Within ωB97M-V/C-PCM//B3LYP-D4 with no outer waters and a literature proton hydration energy, the acid dissociation [Hf(C2O4)2(H2O)4] ⇌ [Hf(C2O4)2(OH)(H2O)2]⁻ + H2O + H⁺ in aqueous solution (ligand, in any protonation state: oxalate) (remark: the same calculation in ωB97M-V/SMD missed its lab check) is found to have a pK_a at 25 °C of -7.1.
Within r2SCAN-D4/SMD//B3LYP-D4 with no outer waters and a literature proton hydration energy, the aqueous equilibrium [Mg(C6H4O2)(H2O)4] ⇌ [Mg(C6H4O2)(OH)(H2O)2]⁻ + H2O + H⁺ (ligand, in any protonation state: catecholate) (remark: the same calculation in ωB97M-V/SMD missed its lab check; the method's mean absolute error on like measurements is 4.0 log units) is found to have a pK_a at 25 °C of 15.1.
Within ωB97M-V/C-PCM//B3LYP-D4 with no outer waters and a literature proton hydration energy, the aqueous protolysis reaction [Au(C2H3N3)(H2O)3]³⁺ ⇄ [Au(C2H3N3)(OH)(H2O)2]²⁺ + H⁺ (ligand, in any protonation state: 1,2,4-triazole) (remark: the same calculation in ωB97M-V/SMD missed its lab check) is found to have a pK_a at 25 °C of -27.5.
the solution-phase equilibrium [TeO(C6H4O2)(OH)3]⁻ ⇄ [TeO2(C6H4O2)(OH)2]²⁻ + H⁺ (solvent: water) (ligand, in any protonation state: catecholate) was studied in DLPNO-CCSD(T)/CBS//B3LYP-D4 plus ωB97M-V/SMD solvation with no outer waters and a literature proton hydration energy (remark: the same calculation in ωB97M-V/SMD missed its lab check; the method's mean absolute error on like measurements is 4.4 log units), where its pK_a at 25 °C equals 13.5.
the solution-phase equilibrium [Zn(C10H13N2O8)]⁻ ⇄ [Zn(C10H12N2O8)]²⁻ + H⁺ (solvent: water) (ligand, in any protonation state: ethylenediaminetetraacetate) was studied in ωB97M-V/C-PCM//B3LYP-D4 with no outer waters and a literature proton hydration energy (remark: the same calculation in ωB97M-V/SMD missed its lab check), where its pK_a at 25 °C equals 2.6.
Within r2SCAN-D4/SMD//B3LYP-D4 with no outer waters and a literature proton hydration energy, the dissociation of [Cd(C2H7O7P2)(H2O)4]⁺ into [Cd(C2H6O7P2)(H2O)4] and H⁺ in aqueous solution (ligand, in any protonation state: 1-hydroxyethane-1,1-diphosphonate) (remark: the same calculation in ωB97M-V/SMD missed its lab check; the method's mean absolute error on like measurements is 4.0 log units) is found to have a pK_a at 25 °C of -3.7.
Within PBE0-D3(BJ)/SMD//B3LYP-D4 with 12 explicit outer waters, the dissociation of [Au(C2H9N2)(OH)]⁺ into [Au(C2H8N2)(OH)] and H⁺ in aqueous solution (ligand, in any protonation state: ethylenediamine) (remark: the same calculation in ωB97M-V/SMD missed its lab check; the method's mean absolute error on like measurements is 2.2 log units) is found to have a pK_a at 25 °C of 8.2.
the aqueous equilibrium [TeO(H3SiO4)(OH)4]⁻ ⇌ [TeO2(H3SiO4)(OH)3]²⁻ + H⁺ (ligand, in any protonation state: silicate) was studied in ωB97M-V/C-PCM//B3LYP-D4 with no outer waters and a literature proton hydration energy (remark: the same calculation in ωB97M-V/SMD missed its lab check), where its pK_a at 25 °C equals 16.7.